- orthorhombic Hf0.5Zr0.5O2(100) on amorphous SiO2, Zr atom (bonded to 1 H at 1.99 Å and 7 O at 2.07 to 2.44 Å; bonded to the added H; 3.6 Å into the orthorhombic Hf0.5Zr0.5O2 from the interface) at interstitial H (charge -1; 3.4 Å into the orthorhombic Hf0.5Zr0.5O2 from the interface) in a stack: HSE06 ΔSCF (remark: atoms' shifts narrowly missed their lab check; one small model of the interface; the alloy is an ordered stand-in) core-level Zr 3d binding-energy shift (relative to the same atom without the defect) -0.64 eV
- monoclinic hafnium(IV) oxide, Au interstitial (Au$_{\mathrm{i}}$), M$_{tot}$ = 1 μ_B at q = 0, M$_{tot}$ = 0 μ_B at q = -1: DD-r²SCAN (remark: one charge is never the lowest (negative U); one vibration describes it poorly; the host also self-traps holes; such barriers missed their lab check, and real ones can be far lower) Marcus capture barrier (hole capture at charge -1) 1.13 eV
- amorphous ternary oxide containing indium and zinc in a mole ratio of 1 to 3, Zn atom (bonded to 3 O; to 5 O without the defect; 2.44 Å from the defect) at interstitial H (charge -1; as a hydroxyl; nearest metals Zn at 2.3 Å, Zn at 2.4 Å, Zn at 2.5 Å, Zn at 2.7 Å and Zn at 2.9 Å): LAK on r²SCAN geometries (remark: such values missed their lab check; a learned potential made the glass; it may ionize in a larger cell; metals trap two of the electrons, and in HSE06 such forms are almost never as stable as charge +1; includes a lasting rearrangement of the glass) quadrupole coupling C_Q of ⁶⁷Zn 22.2 MHz
- amorphous InGaZnO$_{4}$ with a low mass density of 4.75 g cm⁻³, O atom (bonded to 2 Ga and 1 Zn; 3.15 Å from the defect) at interstitial H (charge +1; as a hydroxyl; nearest metals Ga at 2.4 Å, In at 2.7 Å, Ga at 3.3 Å, Zn at 3.5 Å and Ga at 3.7 Å): DFT (r2SCAN) (remark: such values missed their lab check; a learned potential made the glass) quadrupole coupling C_Q of ¹⁷O 4.84 MHz, field-gradient asymmetry η 0.26
- gaseous ReMe3, name: trimethylrhenium: r²SCAN-D4//ωB97X-D3(BJ) vertical ionization energy 6.40 eV
- N in place of one Si atom in the top plane of the Si/Ti-terminated TiSi(210) surface, axes b < c < a: BEEF-vdW on rescaled rev-vdW-DF2 geometries (remark: the same calculation in rev-vdW-DF2 missed its lab check on pure metals) substitution energy (N taken from gaseous NH3 minus 3/2 H2, Si returned to solid Si) 0.76 eV, segregation energy (from the like site 5.0 Å deep, negative if this site is favored) -0.85 eV
- hydrogenated amorphous silicon carbonitride (SiCN:H) with 39% H (modelled as Si36N22C28H54), reaction Si-H + H2S → Si-SH + H2 of one molecule with one Si-H bond, mean over 3 typical bonds: r²SCAN on r²SCAN+rVV10 geometries (remark: barely checked against measurements; the glass is a bond-switching model; probably about 0.2 eV too low, to judge by coupled cluster on molecules) transition-state energy (relative to the free gas and the empty glass) 2.11 eV, activation barrier (from the molecule's lowest state beside the bond) 2.21 eV
- amorphous 1:3:6 indium-gallium-zinc oxide, O vacancy (charge +1; the missing O was bonded to 1 Ga and 3 Zn; nearest metals Zn at 1.7 Å, Zn at 1.9 Å, Zn at 2.2 Å, Zn at 2.9 Å and Ga at 2.9 Å): DFT (r2SCAN) (remark: not checked against measurements; a learned potential made the glass; this form is never the stable one in HSE06) standard deviation of the whole ESR pattern from In, Ga and H hyperfine splittings 5.4 mT, standard deviation of the whole ESR pattern from In, Ga and H hyperfine splittings (without the nucleus that adds most) 4.8 mT, participation ratio of the spin (as a share of a cell of about 150 atoms) 0.085
- wurtzite Al$_{0.75}$Sc$_{0.25}$N doped with Zr (6.25% of cation sites), charge-compensated by cation vacancies (2.08% of cation sites), (0001) film, equibiaxial strain -2%, one SQS realization, cell contents Al$_{32}$Sc$_{12}$Zr$_{3}$N$_{48}$: r²SCAN+rVV10 mean Born effective charge of N (perpendicular to c) -2.76 e, mean Born effective charge of N (along c) -2.93 e
- otherwise hydrogen-covered germanium (001)-(2×1) surface, reaction GeCl2(g) → GeCl2* (addition to dangling bonds; the Ge atom bridges the two sites) at the two atoms of one dimer (bare Ge and bare Ge), surface supercell of 2.56 nm²: HSE06-D3(BJ)//r²SCAN+rVV10 (remark: not checked against measurements) reaction energy (from the separated reactants to the product) -1.59 eV
- β-Si3N4 (P63/m), Nb on Si's site, net spin 0 μB at charge -3 and 1 μB at charge -4, in a metastable form at charge -3: hybrid DFT (HSE06) (remark: one charge is never the lowest (negative U); an unsure charge correction; such values missed their lab check) relaxation energy (charge -3, from the geometry of charge -4) 0.76 eV, Huang Rhys factor (charge -3, from the geometry of charge -4) 14, effective phonon energy (charge -3, along the -3/-4 configuration coordinate) 43 meV, relaxation energy (charge -4, from the geometry of charge -3) 0.75 eV, Huang Rhys factor (charge -4, from the geometry of charge -3) 14, effective phonon energy (charge -4, along the -3/-4 configuration coordinate) 42 meV
- dimerized Si(100) (2×1) with a monolayer of H, one on each dimer atom, surface Si atom (bonded to H and 2 Si, and to C of the adsorbate; 0.1 Å above the adsorbate-free surface's top heavy atom) beside reacted CO2 (inserted into a surface Si-Si bond), at a coverage of 0.85/nm²: PBEsol ΔSCF on r²SCAN+rVV10 geometries (remark: other products may be lower) core-level Si 2p3/2 binding energy (from the vacuum level of the adsorbate-free surface, calibrated to one measured line) 104.43 eV, core-level Si 2p3/2 binding-energy shift (relative to the substrate's own line) 0.44 eV